First-principles data

| compound | symmetry | theory | total (electronic + ionic) dielectric constant | lab value |
|---|---|---|---|---|
| C5H11KO8S | P21, No. 4 | r²SCAN and r²SCAN+rVV10 | 4.5 | - |
| LiOH·H2O | C2/m, No. 12 | r²SCAN and r²SCAN+rVV10 | 4.6 | - |
| BaBi2SnS6 | R3, No. 146 | r²SCAN and r²SCAN+rVV10 | 39.4 | - |
| CsMoP2O7 | P21/c, No. 14 | r²SCAN+U and HSE06 | 6.0 | - |
| ZnIn2Se3S | P1, No. 1 | r²SCAN and r²SCAN+rVV10 | 9.9 | - |
| AuCrSnS3 | Cmcm, No. 63 | r²SCAN and PBEsol+U | 26.2 | - |
| bismuth sulfide | C2/m, No. 12 | r²SCAN and r²SCAN+rVV10 | 47.6 | Bi2S3 (Pnma): static permittivity = 100 (single crystal) |
| LaNiO2(O2) | P-1, No. 2 | r²SCAN+U and HSE06 | 14.8 | - |
| CaS3O10 | P21/c | r2SCAN | 5.7 | - |
| SrNi2(PO4)2 | P-1, No. 2 | r²SCAN+U and HSE06 | 8.2 | - |
| CsGaS3 | P21/c, No. 14 | r²SCAN and r²SCAN+rVV10 | 7.4 | - |
| yttrium pentaphosphide | P21/m, No. 11 | r2SCAN | 13.4 | - |
| RbAuBr3 | C2/m, No. 12 | r²SCAN and r²SCAN+rVV10 | 14.8 | - |
| kukharenkoite-(La) (Ba2La(CO3)3F) | - | r2SCAN | 9.5 | - |
| W(PO4)F | C2/c, No. 15 | r²SCAN+U and HSE06 | 7.5 | - |
| Ba2(H2PO3)2(C2O4) | C2/c, No. 15 | r²SCAN and r²SCAN+rVV10 | 6.2 | - |
| rubidium cobalt trichloride | P63/mmc, No. 194 | r²SCAN+U+rVV10 and HSE06 | 7.6 | - |
| Hf(P2S6)2 | I41/a, No. 88 | r2SCAN | 8.1 | - |
| BaMg3GeN4 | Cm, No. 8 | r2SCAN | 15.9 | - |
| MnZr4(PO4)6 | R-3 | r²SCAN+U and HSE06 | 9.1 | - |
| Na8TiAs4 | Fd-3m, No. 227 | r2SCAN | 10.0 | - |
| BaLaCuS3 | Pnma, No. 62 | r2SCAN | 16.1 | - |
| double perovskite Ba2MgWO6 | Fm-3m | r2SCAN | 20.7 | static permittivity = 20 (perovskite, ceramic, microwave frequency) |
| K3(CO3)F | R-3c, No. 167 | r2SCAN | 6.2 | - |
| Ba3Nb2O2(PO4)4 | P-1 | r2SCAN | 10.5 | - |
| YbTaO4 | C2/c | r²SCAN and HSE06 | 18.2 | - |
| CoAuO2 | R-3m, No. 166 | r²SCAN+U | 14.5 | - |
| Pr5As2O10Cl | C2/m, No. 12 | r2SCAN | 20.9 | - |
| LaCuZnAs2 | P3m1, No. 156 | r2SCAN | 26.9 | - |
| brannerite-type magnesium metavanadate | - | r2SCAN | 14.2 | - |
| CaAs2O6 | P63/mcm | r2SCAN | 9.4 | - |
| La4Ti3O12 | R-3, No. 148 | r2SCAN | 58.6 | - |